Calculated properties

When orthorhombic PtPdAgZn in Pmmm is calculated with GGA-PBEsol, the E_f is -0.26 eV atom⁻¹. We ran SevenNet-0 (machine-learned potential) on CsInBr3 in Fm-3m and found that its E_f is -1.35 eV atom⁻¹. When orthorhombic ZnVO₃ in Cmcm is calculated with SOGGA, the E_f is -1.97 eV atom⁻¹. We ran DFT-LDA on monoclinic In₄AlAsN₂Sb₂ in Cm (remark: doubtful: it includes the strain energy of another functional's geometry) and found that its E_f is -0.10 eV atom⁻¹. When tetragonal Ga₃P₂Sb in P-4m2 is calculated with r2SCAN+SOC, the E_f is -0.36 eV atom⁻¹. When trigonal Be₃Zn₅S₈ in P3m1 is calculated with PBEsol+D3 (remark: doubtful: it includes the strain energy of another functional's geometry), the E_f is -0.94 eV atom⁻¹. We ran r2SCAN+D3(BJ) on orthorhombic RbCa₂Cl₅ in Immm and found that its E_f is -2.69 eV atom⁻¹. We ran GGA-PBEsol on hexagonal YIn₂GaO₆ in P-6m2 and found that its E_f is -2.08 eV atom⁻¹. We ran DFT-LDA on tetragonal HfNiSi in I4/mmm (remark: doubtful: it includes the strain energy of another functional's geometry) and found that its E_f is -0.86 eV atom⁻¹. When orthorhombic TaWRu₃ in Cmcm is calculated with GGA-PBEsol, the E_f is 0.01 eV atom⁻¹. We ran SevenNet-l3i5 (machine-learned potential) on orthorhombic HfPd₃Au₂ in Cmmm and found that its E_f is -0.58 eV atom⁻¹. We ran r2SCAN+D3(BJ) on monoclinic RhAlI₆ in C2 and found that its E_f is -0.82 eV atom⁻¹. We ran r2SCAN+D3(BJ) on monoclinic ordered TiTe₀.₅Se₂.₅ in Pm and found that its E_f is -0.90 eV atom⁻¹. When monoclinic ordered Ga₀.₂Al₀.₈Sb in Cm is calculated with AM05, the E_f is -0.09 eV atom⁻¹. When NiAu4Ag in P4/mmm is calculated with AM05 (remark: doubtful: it includes the strain energy of another functional's geometry), the E_f is 0.01 eV atom⁻¹. We ran TM on Ca2Ni3As in R-3m and found that its E_f is -0.36 eV atom⁻¹. We ran vdW-DF on tetragonal Au₂HgPbTe₄ in I-42m and found that its E_f is 0.00 eV atom⁻¹. We ran GGA-PBEsol on tetragonal CaZnSi in I4₁md and found that its E_f is -0.42 eV atom⁻¹. We ran r²SCAN on trigonal Ba₃OSe₂ in P-3m1 and found that its E_f is -2.41 eV atom⁻¹. When trigonal CaNi₄S₂O₆ in P-3m1 is calculated with GGA-PBEsol, the E_f is -0.99 eV atom⁻¹. When tetragonal Hg₂Zn₂Se₃Te in P-4m2 is calculated with HSE, the E_f is -0.54 eV atom⁻¹. When Ba2CdCu in R3m is calculated with r²SCAN, the E_f is -0.14 eV atom⁻¹. We ran SevenNet-0 (machine-learned potential) on monoclinic In₄AlBi₃Sb₂ in C2 and found that its E_f is -0.03 eV atom⁻¹. When AlSbO4 in P2/c is calculated with GGA-PBEsol, the E_f is -2.15 eV atom⁻¹.